According to SevenNet-0 (machine-learned potential), FeNi2Pt4 in Immm, no. 71 has a transverse acoustic velocity v_T in polycrystalline form of 1.967 km s⁻¹ and a Θ_D (elastic) of 275.2 K.
At the r2SCAN+rVV10+SOC level, Ta5RhPt4 in P4/mmm (remark: doubtful: it includes the strain energy of another functional's geometry) shows a ΔH_f of -0.65 eV atom⁻¹.
At the HSE06 level, SrMg2Rh in R3m shows an average DOS within approximately ±0.4 eV of the Fermi level of 0.389 states/eV per atom.
According to WC, L12 AuCu3 in Pm-3m, no. 221 has an average DOS within approximately ±0.4 eV of the Fermi level of 0.283 states/eV per atom.
At the PBEsol level, neutral V(Rh) (site 2 of 3) in PtRh3Y4 in P4/mmm, no. 123 (32-atom supercell, referenced to the pure elements) shows an energy of formation of 1.28 eV.
According to HSE06+D3(BJ), neutral V(Ga) (site 3 of 8) in ordered GaTe0.125Se0.75S0.125 in P3m1, no. 156 (calculated in a cell of 48 atoms) has a calculated largest spacing between adjacent energy levels near the Fermi level of 0.680 eV and a calculated energy gap between occupied and unoccupied states of 0.000 eV.
At the PBEsol level, B4Fe2MnW3 in Amm2, no. 38 shows a calculated band gap of 0.00 eV.
At the HSE06 level, Sb(S) (site 3 of 4) in MgMo3S4 in P-1, no. 2 (1 out of 16) shows a substitution energy of 2.87 eV.
At the r2SCAN level, a (11-20)-oriented surface of F3HgNa in R3c, no. 161 (5.9 Å slab) shows a calculated direct band gap of 2.893 eV.
At the optPBE-vdW level, the (010) surface of LaN2 in C2/c (4.1 Å film) (remark: doubtful: it includes the strain energy of another functional's geometry) shows a surface energy per unit area of 1.30 J/m².
At the PBEsol level, Co(Ni) in B2 MnNi (1 out of 16) shows an average DOS within approximately ±0.4 eV of the Fermi level of 0.789 states/eV per atom, a degree of spin polarisation around E_F of -34.20 %, a total spin moment per cell of 69.66 μ_B and a highest spin moment of any atom of 3.438 μ_B.
According to HSE12, AuPd8Zn2 in C2/m, no. 12 has an average DOS within approximately ±0.4 eV of the Fermi level of 0.395 states/eV per atom.